DFT results

Q: What does r2SCAN+rVV10 give for the (01-18) ZnAlSbSe surface in No. 160?
A: The surface formation energy is 0.62 J/m².